- HfO$_2$:Tm (Pca2₁, 6.25% cation-site substitution, 1.56% of O sites vacant for charge balance), stress-free, one quasi-random Hf30Tm2O63 cell, lowest unconstrained path found for polarization reversal in 32 formula units: DFT-LDA (remark: not checked against measurements) switching barrier E$_b$ 50.7 meV per formula unit
- TaN(001)/a-HfO$_2$/TaN(001) stack with 4.8 extra O atoms per nm², Ta atom (bonded to 2 O at 1.97 to 2.10 Å and 4 N at 2.00 to 2.16 Å; bonded to the added N; 0.6 Å outside the electrode's outer plane) at interstitial N (1.6 Å into the amorphous HfO2 from the electrode's outer plane) in a stack: PBEsol ΔSCF on r2SCAN geometries (remark: atoms' shifts narrowly missed their lab check; one small model of the interface; the stack has a lower, rebuilt form; includes a wider rearrangement of the stack) Ta 4f binding-energy shift from gaseous TaF$_5$ (Fermi-level reference for the solid, vacuum-level reference for the gas) -10.98 eV, Ta 4f core-electron binding energy (CEBE) minus its mean inside the electrode without the defect 0.41 eV, initial-state component of the Ta 4f binding-energy shift, referenced to the average peak position inside the electrode in the defect-free structure 0.11 eV, Ta 4f BE shift due to core-hole screening, relative to the mean line inside the electrode with the defect absent 0.30 eV
- zinc-blende indium phosphide (F$\bar{4}$3m), N$_\text{P}$-V$_\text{In}$ pair, charge -2, spin 1/2, about Cs symmetry, nucleus: In with 4 P at 2.55 to 2.58 Å, 2.55 Å from the atom with the most spin: PBEsol on HSE06 geometries (remark: the isotropic part lacks core polarization) ¹¹⁵In isotropic hyperfine constant -71.3 MHz, ¹¹⁵In dipolar hyperfine coupling T (A∥ = A$_{iso}$ + 2T) -1.30 MHz
- 4H-silicon carbide, B$_\text{Si}$-V$_\text{Si}$ pair, in its lowest form at each charge: HSE06 hybrid DFT (remark: the spin is unsure; the pair may not be bound; not checked against measurements) change in charged-state formation energy at E$_F$ = VBM, q = -2, hydrostatic ΔV/V = -1.5% -86 meV, change in charged-state formation energy at E$_F$ = VBM, q = -2, hydrostatic ΔV/V = +1.5% 68 meV, change in defect formation energy at -2% biaxial strain in the (001) plane for charge state -2, with the Fermi level at the VBM -411 meV, change in defect formation energy at +2% biaxial strain in the (001) plane for charge state -2, with the Fermi level at the VBM -120 meV, change in defect formation energy at -1% strain under uniaxial stress along [100] for charge state -2, most favorable orientation, Fermi level at the VBM -204 meV, change in defect formation energy at +1% strain under uniaxial stress along [100] for charge state -2, most favorable orientation, Fermi level at the VBM -79 meV
- rutile TiO2 (P42/mnm), Au on Ti's site, net spin 0 μB at charge -1 and 1 μB at charge -2: HISS + one-dimensional multiphonon theory with HSE06 coupling (remark: depends on the cell's size; a lower state was found; from an extrapolated curve; such values missed their lab check badly, and real capture can be far faster) direct multiphonon-emission cross section for conduction-band electron capture at room temperature, q = -1 9.7e-15 cm²
- Pb-substituted In$_2$O$_3$ (Ia-3, 1.56% of In atoms replaced, dopant density 4.8×10²⁰ cm⁻³), periodic array of neutral dopants, site beside 6 O, at the undoped r2SCAN lattice, a competing form, moved to the site beside 6 O, site symmetry -3: r2SCAN meta-GGA (remark: not checked against measurements) energy relative to the preferred form with site symmetry 2 0.05 eV, interatomic distance from Pb averaged over its first nearest neighbors (1NN) 2.212 angstrom, deviation of the lead position from the ideal site 0.00 angstrom
- Si-Si cleavage reaction between F⁻(aq) and the SiH(SiH$_3$)$_2$-SiH$_3$ cluster model of silicon, 2 further explicit waters, etchant at 1 mol/L, associative path: LC-ωPBE-D3(BJ)/SMD//B3LYP-D4 (remark: this method missed its lab check; the change with temperature is unreliable) log10 of the pseudo-first-order Eyring rate constant per bond in s⁻¹ at 80 °C and 1 mol/L etchant -6.0
- a-SiO$_2$ (4.1 OH/nm²), band of the bend of OH bonded to Si (the higher in wavenumber of 2 such; one mode per cell) at the reacting site after the step O-H* + Si(nPr)(OMe)3 → O-Si(OMe)3* + C3H8, 1.5 nm² cell: r2SCAN+rVV10 (remark: such values missed their lab check in r2SCAN+rVV10; one small patch, and a learned potential made the glass; the product may have lower forms) harmonic vibrational frequency 1192 cm-1, harmonic wavenumber with deuterium substituted for hydrogen 877 cm-1
- dissociation of adsorbed AlH(CH$_3$)$_2$ into adsorbed AlH(CH$_3$) and CH$_3$ on mixed Al/Ir-terminated IrAl(110) precovered with 3.9 aluminum atoms per nm², 1.02 nm² cell: harmonic transition-state theory on optB88-vdW//rev-vdW-DF2 (remark: the same calculation in rev-vdW-DF2 missed its lab check on clean surfaces' barriers; the saddle is mainly another motion than the bond's breaking) log10 of the reaction probability per gas-surface collision at 300 °C 0.0
- the aqueous cleavage of the Si-Sb bond of SiF3-SbH2 (a cluster model of antimony-doped silicon) by HF, 3 further explicit waters, etchant at 1 mol/L, associative path: ωB97M-V/SMD//B3LYP-D4 (remark: this method missed its lab check; the change with temperature is unreliable) largest free energy barrier at 80 °C measured from the reactants or any preceding minimum 73.4 kJ/mol, log10 of the pseudo-first-order Eyring rate constant per bond in s⁻¹ at 80 °C and 1 mol/L etchant 2.0
- In substituting for one Co atom in the top layer of Co/Si-terminated CoSi$_2$(110), In relaxes off the site: BEEF-vdW on rescaled rev-vdW-DF2 geometries (remark: the same calculation in rev-vdW-DF2 missed its lab check on pure metals) substitutional formation energy E$_f$ (μ_In from gaseous InH$_3$ minus 3/2 H$_2$, μ_Co from ferromagnetic solid Co) -1.29 eV, seg. energy (ref. like site at depth 3.8 Å, negative favors this site) -3.17 eV
- Br-substituted a-HfO$_2$ that started with 6.7 OH per nm², with 0.8 Br per nm² replacing OH, recoil ejection of HfBr from the surface, kick along the outward normal to the group HfBr as a whole, which has 6 Hf-O bonds to the surface and whose Hf lies 2.37 Å below the highest atom, 1.19 nm² cell at 0 K: HSE06 on r2SCAN geometries (remark: not checked against measurements; a learned potential made the glass) unrelaxed binding energy of HfBr (cost of removal as a neutral unit, all atoms fixed) 20.99 eV
- CH$_3$CHOH on Rh(111) with 2.5 Me-amd nm⁻² preadsorbed, 1.57 nm² cell, Me-amd: N,N'-dimethylacetamidinate: r2SCAN+rVV10//rev-vdW-DF2 (remark: the same calculation in rev-vdW-DF2 missed its lab check on clean surfaces; the slab's lower magnetic state isn't used) formation energy relative to CH$_4$(g), H$_2$O(g) and H$_2$(g) 1.33 eV
- TS2 for the aqueous H$_2$O$_2$ oxidation of the In-P bond in the In(OH)$_2$(H$_2$O)-PH$_2$ cluster model of InP, 1 further explicit water, etchant at 1 mol/L, multistep oxidation; at this point: In-O forms: ωB97M-V/SMD//B3LYP-D4 Wiberg bond index (WBI) for the In-P bond to the departing group 0.72, IAO atomic charge at the In centre 1.38 e, IAO charge on the leaving P 0.89 e, bond order (Wiberg) of the nascent In–O bond 0.10
- gas-phase addition Mo((CH3)3CN)2Cl2 + H2 → MoH((CH3)3CNH)((CH3)3CN)Cl2: r2SCAN-D4//ωB97X-D3(BJ) (remark: not checked against measurements) enthalpy of activation at 298 K (singlet pathway, from separated reactants) 137.1 kJ/mol
- gaseous MoF3, name: molybdenum trifluoride: G0W0@ωB97X-D3(BJ)//ωB97X-D3(BJ) (remark: not checked against measurements) ionization energy of occupied level 7, counted from the highest, degenerate levels grouped 16.8 eV, ionization energy of occupied level 8, counted from the highest, degenerate levels grouped 36.1 eV, ionization energy of occupied level 9, counted from the highest, degenerate levels grouped 36.7 eV
- aqueous reaction Si(NHSiH$_3$)$_2$(OH)-NHSiH$_3$ + H$_3$PO$_4$ + H$_3$O⁺ (Si–N cleavage, silicon nitride cluster model), 3 further explicit waters, etchant at 1 mol/L, its parts already together, a second alternative to the lowest path found, associative path: LC-ωPBE-D3(BJ)/SMD//B3LYP-D4 (remark: this method missed its lab check; ωB97M-V's Si-N barriers are far below those from measured etch rates) largest free energy barrier at 25 °C measured from the reactants or any preceding minimum 48.2 kJ/mol
- orthorhombic tantalum(V) nitride, Ag$_\text{i}$: HSE06 hybrid DFT (remark: a lower state may be missing; a further charge may be stable; this method missed its lab check) lowest stable charge state 0.00 e
- the reaction AlCl4* → AlCl3* + Cl* on Al/Ru-terminated RuAl(110): r2SCAN+rVV10//rev-vdW-DF2 (remark: the same calculation in rev-vdW-DF2 missed its lab check; the slab's lower magnetic state isn't used) energy barrier for the surface reaction from the adsorbed initial state 0.19 eV
- reaction Hf(CH3)2Cp2* → Hf(CH3)Cp2* + CH3* on Hf/N-terminated HfN(100): rev-vdW-DF2 (remark: this method puts whole depositions too far uphill; an adsorbed state has a lower form, perhaps behind a barrier) reaction energy for separately adsorbed reactants and products -0.79 eV
- zinc-blende SiGe, Sn$_\text{Ge}$-V$_\text{Si}$ pair, an ordered alloy, charge 0, spin 1, about C3v symmetry, nucleus: Ge with 3 Si at 2.40 to 2.45 Å, with the most spin, mean of 3 alike: PBEsol on HSE06 geometries (remark: the ground state is unsure; probably depends on the cell's size; the isotropic part lacks core polarization) isotropic ⁷³Ge hyperfine constant -39.4 MHz, b(⁷³Ge) (hyperfine tensor with A∥ = a + 2b) -4.07 MHz
- an extra C atom in amorphous WN, in one cell, at the most stable site, with nearby atoms W 2.05, W 2.07, W 2.09, W 2.16, W 2.22 Å away, without zero-point energy: r2SCAN meta-GGA (remark: not checked against measurements; a most stable site has a host atom moved to another place, and a lower one may have been missed; a learned potential made the glass) lowest-energy-site solution energy per atom vs. diamond 0.09 eV
- MgZnO$_2$ (space group 26, Pmc2₁) with an Sb concentration of 6.6×10²⁰ cm⁻³ on Zn sites (3.12% of them), ordered alloy, periodic array of neutral dopants, at the undoped r2SCAN lattice, site symmetry m, no spin-orbit coupling: LAK on r2SCAN geometries (remark: not checked against measurements; another form is close in energy, and other methods may prefer it) relative band velocity at E$_F$ (doped/undoped, with the dopant-array band-folding correction) 0.90, Bloch character of the unfolded band at the Fermi energy 85 %, relative Sb weight in the band's Fermi-surface states 4.9 %, site-projected band weight at the Fermi surface (replaced atom, before doping) 1.0 %
- amorphous InGaO_x (In/Ga = 1/2), O atom (bonded to 2 In and 2 Ga; 3.10 Å from the defect) at an O vacancy holding one H (charge +1; as H on metal; the missing O was bonded to 2 In and 1 Ga; nearest metals Ga at 1.9 Å, In at 2.7 Å, Ga at 3.0 Å, Ga at 3.2 Å and In at 3.2 Å): r2SCAN meta-GGA (remark: such values missed their lab check; a learned potential made the glass) ¹⁷O C_Q 3.02 MHz, η$_Q$ 0.31
- osmium (P6$_3$/mmc), vacancy-mediated Sb diffusion, on Os's site, paired with a vacancy of Os: RPBE on r2SCAN geometries (remark: not checked against measurements) migration energy in the (001) plane 3.25 eV, upper bound on the migration barrier for three-dimensional diffusion 3.41 eV, highest transition-state energy among the impurity hops, referenced to the ground-state impurity–vacancy complex 0.92 eV, vacancy–solute binding energy, positive for attraction 0.95 eV
- cubic gallium phosphide, O$_\text{P}$-V$_\text{Ga}$ pair, charge 0, spin 1, about C3v symmetry, nucleus: P with 3 Ga at 2.34 to 2.36 Å, with the most spin, mean of 3 alike: PBEsol on HSE06 geometries (remark: the isotropic part lacks core polarization; in a test radical the isotropic part was over 25% off the all-electron value) isotropic hfcc a(³¹P) 197 MHz, axial hyperfine parameter b of phosphorus-31 (with A∥ = a + 2b) 58.7 MHz
- interstitially incorporated La in amorphous Si$_4$O$_5$N$_2$, charge +1, mean over cells: r2SCAN meta-GGA (remark: a learned potential made the glass) QTAIM charge of La at the transition state of migration 2.29 e, M$_{tot}$ (migration transition state) 0.0 μ_B, closest-atom distance from La in the transition-state configuration for migration 2.22 angstrom, E$_{strain}$ of the glass (transition state of migration) 8.62 eV
- single Pb atom on freestanding 1T-ZrS$_2$ monolayer with one S vacancy in the top S layer, where it lands from above: r2SCAN+rVV10 Q$_B$(Pb) 0.44 e, nearest-neighbor Pb–S distance 2.79 angstrom, nearest-neighbor Pb–Zr distance 3.40 angstrom
- unsupported (0001) nanosheet of 6 cation layers taken from the wurtzite polymorph of AlN (P6_3mc), 2×2 cell, with 1 × (F⁻ added on the positive face and H⁺ added on the negative face) per 33 Å² cell, faces named by its polarization as cut: r2SCAN+rVV10 (remark: not checked against measurements; the film left that phase as it relaxed, and what it became depends on the search) mean bond distance from N to its 3 nearest-neighbor cations at the surface the polarization points away from 1.80 angstrom, average Bader charge of N bonded to 3 cations at the negative polar face -2.37 e, mean bond distance from N to its 4 nearest-neighbor cations at the surface the polarization points away from 1.88 angstrom, average Bader charge of N bonded to 4 cations at the negative polar face -2.41 e, average bond length of NH coordinated to 3 cations on the negatively polarized surface 1.90 angstrom, mean Bader charge of μ_3-NH on the face at the negative end of the polarization -1.63 e
- bare Ir(111), band of the antisymmetric C-H stretch of CH3 bonded to Si (6 modes per cell) at the reacting site before the step SiMe3* → SiMe2* + Me* (earlier: SiMe3(NMe2) dissociates at its bond to NMe2), 1.0 nm² cell: r2SCAN+rVV10 ⟨d⟩ of the stretching bonds 1.096 angstrom, Cartesian harmonic force constant k coupling the two atoms along their bond 29.6 eV/Å²
- zb-Zn$_{0.67}$Mg$_{0.33}$O supercell with Li substituted at 8.33% of the cation positions and 4.17% of the O positions emptied to compensate, stress-free, one quasi-random Zn28Mg16Li4O46 cell: HSE06 on r2SCAN+rVV10 geometries (remark: not checked against measurements) VBO vs. wurtzite phase, anion-site alignment 0.09 eV, conduction band minimum relative to that of the wurtzite phase, anion-aligned -0.14 eV
- bare MgO(100), C atom (in a molecule with no bond to the surface; bonded to 3 H and Si; one of 6 alike) of intact adsorbed SiMe3(NHSiMe3), coverage 0.71 per nm²: r2SCAN+rVV10 minimum bond distance r$_{min}$(C–H) 1.09 angstrom, maximum C–H bond length 1.10 angstrom, C-Si bond distance 1.87 angstrom, vertical position with respect to the top non-H surface atom prior to adsorption 3.1 angstrom